{"compound": "hexagonal 2H-WS₂ (P63/mmc) with S sites 1% occupied by Cl (3.7×10²⁰ dopants/cm³)", "system": "bulk layered crystal, periodic array of neutral dopants, at the undoped r2SCAN+rVV10 lattice, site symmetry m", "method": "r²SCAN+rVV10", "remark": "not checked against measurements; another form is close in energy, and other methods may prefer it", "average relative lattice constant change expected on relaxing the supercell [%]": 0.034, "c-axis strain εc for an unconstrained cell [%]": 0.073, "fractional change in lattice spacing normal to c if the supercell were relaxed [%]": 0.014, "lattice strain Δa/a0 normalised by the number of dopant atoms per unit volume [Å^3]": 0.92, "calculated strain-induced band-gap shift (dopant lattice strain only) [eV]": 0.004}
{"compound": "Zn₂SnO₄ (P₄₁₂₂) with 6.25% of the Sn atoms replaced by Hf (7.7×10²⁰ cm⁻³)", "system": "periodic dopants in the neutral charge state, lattice vectors of the r2SCAN-relaxed undoped host", "method": "r2SCAN", "remark": "not checked against measurements", "average relative lattice constant change expected on relaxing the supercell [%]": 0.012, "c-axis strain εc for an unconstrained cell [%]": -0.011, "fractional change in lattice spacing normal to c if the supercell were relaxed [%]": 0.023, "lattice strain Δa/a0 normalised by the number of dopant atoms per unit volume [Å^3]": 0.15, "calculated strain-induced band-gap shift (dopant lattice strain only) [eV]": -0.001}
{"compound": "CdTe (F-43m) with Li on 6.25% of the Cd sites (9.0×10²⁰ cm⁻³)", "system": "periodic array of neutral dopants, at the undoped r2SCAN+rVV10 lattice", "method": "r2SCAN", "remark": "not checked against measurements", "average relative lattice constant change expected on relaxing the supercell [%]": -0.363, "lattice strain Δa/a0 normalised by the number of dopant atoms per unit volume [Å^3]": -4.02, "calculated strain-induced band-gap shift (dopant lattice strain only) [eV]": 0.035}
{"compound": "nitrogen-doped Si₃Ge (P-4m2) containing 1.9×10²⁰ cm⁻³ of substitutional N_Si (0.521% of that sublattice)", "system": "ordered alloy, periodic array of neutral dopants, site beside 4 Si, at the undoped r2SCAN lattice, site symmetry m", "method": "r2SCAN", "remark": "not checked against measurements", "average relative lattice constant change expected on relaxing the supercell [%]": -0.114, "c-axis strain εc for an unconstrained cell [%]": -0.123, "fractional change in lattice spacing normal to c if the supercell were relaxed [%]": -0.109, "lattice strain Δa/a0 normalised by the number of dopant atoms per unit volume [Å^3]": -6.04, "calculated strain-induced band-gap shift (dopant lattice strain only) [eV]": -0.007}
{"compound": "thallium-doped SiGe (F-43m) with a dopant concentration of 3.7×10²⁰ atoms/cm³ (1.56% of the silicon replaced)", "system": "atomically ordered alloy, neutral dopants on a regular lattice, r2SCAN cell of the dopant-free crystal", "method": "r2SCAN", "remark": "not checked against measurements", "average relative lattice constant change expected on relaxing the supercell [%]": 0.167, "lattice strain Δa/a0 normalised by the number of dopant atoms per unit volume [Å^3]": 4.57, "calculated strain-induced band-gap shift (dopant lattice strain only) [eV]": 0.008}
{"compound": "heavily sulfur-doped AlN (P63mc, 2.78% of the nitrogen replaced, 1.3×10²¹ dopant atoms/cm³)", "system": "periodic array of neutral dopants, at the undoped r2SCAN lattice, site symmetry m", "method": "r2SCAN", "remark": "not checked against measurements", "average relative lattice constant change expected on relaxing the supercell [%]": 0.651, "c-axis strain εc for an unconstrained cell [%]": 0.893, "fractional change in lattice spacing normal to c if the supercell were relaxed [%]": 0.531, "lattice strain Δa/a0 normalised by the number of dopant atoms per unit volume [Å^3]": 4.88, "calculated strain-induced band-gap shift (dopant lattice strain only) [eV]": -0.160}
{"compound": "HfS2 (P-3m1) with P on 5.56% of the S sites (1.7×10²¹ cm⁻³)", "system": "bulk layered crystal, periodic array of neutral dopants, at the undoped r2SCAN+rVV10 lattice", "method": "r²SCAN+rVV10", "remark": "not checked against measurements", "average relative lattice constant change expected on relaxing the supercell [%]": -0.511, "c-axis strain εc for an unconstrained cell [%]": -1.895, "fractional change in lattice spacing normal to c if the supercell were relaxed [%]": 0.181, "lattice strain Δa/a0 normalised by the number of dopant atoms per unit volume [Å^3]": -3.09, "calculated strain-induced band-gap shift (dopant lattice strain only) [eV]": -0.074}
{"compound": "In-doped MgZnO₂ (Pmc2₁), 12.5% In_Mg, 2.6×10²¹ cm⁻³", "system": "atomically ordered alloy, neutral dopants on a regular lattice, r2SCAN cell of the dopant-free crystal", "method": "r2SCAN", "remark": "not checked against measurements", "average relative lattice constant change expected on relaxing the supercell [%]": 0.957, "strain along the a axis on full cell relaxation [%]": 0.872, "linear strain along b after variable-cell relaxation [%]": 0.759, "c-axis strain εc for an unconstrained cell [%]": 1.241, "lattice strain Δa/a0 normalised by the number of dopant atoms per unit volume [Å^3]": 3.62, "calculated strain-induced band-gap shift (dopant lattice strain only) [eV]": -0.095}
{"compound": "γ-InSe (R3m) with Cl on 3.12% of the Se sites (5.3×10²⁰ cm⁻³)", "system": "bulk layered crystal, periodic array of neutral dopants, site beside 3 In (in its layer's upper half, along z), at the undoped r2SCAN+rVV10 lattice", "method": "r²SCAN+rVV10", "remark": "not checked against measurements; rough, as the carriers share unlike valleys", "average relative lattice constant change expected on relaxing the supercell [%]": 0.054, "c-axis strain εc for an unconstrained cell [%]": -0.145, "fractional change in lattice spacing normal to c if the supercell were relaxed [%]": 0.153, "lattice strain Δa/a0 normalised by the number of dopant atoms per unit volume [Å^3]": 1.01, "calculated strain-induced band-gap shift (dopant lattice strain only) [eV]": -0.031}
{"compound": "2H-MoTe2 (P63/mmc) with V on 3.12% of the Mo sites (4.1×10²⁰ cm⁻³)", "system": "bulk layered crystal, periodic array of neutral dopants, at the undoped r2SCAN+rVV10 lattice", "method": "r²SCAN+rVV10", "remark": "not checked against measurements; rough, as the carriers share unlike valleys", "average relative lattice constant change expected on relaxing the supercell [%]": -0.081, "c-axis strain εc for an unconstrained cell [%]": -0.490, "fractional change in lattice spacing normal to c if the supercell were relaxed [%]": 0.123, "lattice strain Δa/a0 normalised by the number of dopant atoms per unit volume [Å^3]": -2.01, "calculated strain-induced band-gap shift (dopant lattice strain only) [eV]": -0.029}
{"compound": "InAlP2 (P-4m2) with Ge on 6.25% of the Al sites (6.8×10²⁰ cm⁻³)", "system": "ordered alloy, periodic array of neutral dopants, at the undoped r2SCAN lattice", "method": "r2SCAN", "remark": "not checked against measurements", "average relative lattice constant change expected on relaxing the supercell [%]": 0.128, "c-axis strain εc for an unconstrained cell [%]": 0.026, "fractional change in lattice spacing normal to c if the supercell were relaxed [%]": 0.179, "lattice strain Δa/a0 normalised by the number of dopant atoms per unit volume [Å^3]": 1.88, "calculated strain-induced band-gap shift (dopant lattice strain only) [eV]": 0.012}